crystal & system & theory & remark & result \\
\hline
clean (111) facet of Cu & reaction C8H20NSi* + H2O → SiMe2(nBu)(NMe2) + OH* at a full inhibitor layer of butyl(dimethylamino)dimethylsilane (bound by SiMe2(nBu)(NMe2) → SiC8H20N* + ½ H2; 1.3 per nm²), 1.48 nm² cell, gas at 10 Pa & transition-state theory on r2SCAN+rVV10 & this method missed its lab check on layers' densities and losses & common logarithm of the net per-site reaction rate in s⁻¹ at 150 °C, competition from other reactions ignored -7.2; common logarithm of the net per-site reaction rate in s⁻¹ at 250 °C, competition from other reactions ignored -5.6; common logarithm of the net per-site reaction rate in s⁻¹ at 350 °C, competition from other reactions ignored -4.5; common logarithm of the net per-site reaction rate in s⁻¹ at 450 °C, competition from other reactions ignored -3.7 \\
amorphous HfO2 with 6.7 OH per nm² & reaction Hf(NMe2)4 → HfC8H24N4(H)* (in which the surface's O-H bond parts, with what it took from the surface in brackets; Hf(NMe2)4 = tetrakis(dimethylamido)hafnium) at a full inhibitor layer of 1,2-ethanedithiol (bound by ethanedithiol + OH* → C2H5S2* + H2O; 3.3 per nm²), 1.19 nm² cell, gas at 10 Pa & transition-state theory on rev-vdW-DF2//r2SCAN+rVV10 & not checked against measurements; one patch of a glass that a learned potential made; other bonds change too; the product can fall back, so it assumes a further step that takes 1 s; with estimated vibrations & common logarithm of the net per-site reaction rate in s⁻¹ at 150 °C, competition from other reactions ignored -9.5; common logarithm of the net per-site reaction rate in s⁻¹ at 250 °C, competition from other reactions ignored -11.6; common logarithm of the net per-site reaction rate in s⁻¹ at 350 °C, competition from other reactions ignored -13.1 \\